Computed values

Q: What does r2SCAN+rVV10 give for C15H11BrO (No. 2)?
A: The Br NQCC (absolute value) is 547 MHz and the highest nuclear quadrupole resonance frequency of bromine is 274 MHz.

Q: What does r2SCAN+U give for HfTiMoO6 (P42nm)?
A: The Ti NQCC (absolute value) is 14.9 MHz, the highest nuclear quadrupole resonance frequency of titanium is 3.15 MHz, the electric field gradient (EFG) Vzz at molybdenum nuclei is -16.7 ×10²¹ V/m², the quadrupole asymmetry parameter for molybdenum is 0.59, the Mo NQCC (absolute value) is 8.86 MHz and the highest nuclear quadrupole resonance frequency of molybdenum is 2.51 MHz.